B2H6 adsorbate on the clean (110) surface of molybdenum (coverage 0.89 per nm², reacted: split into B2H5 (on Mo) and H (on Mo), 2 B-H bonds opened) was studied in r²SCAN+rVV10, where its shortest bond from adsorbate B to surface Mo equals 2.29 Å and its shortest bond from adsorbate H to surface Mo equals 1.87 Å.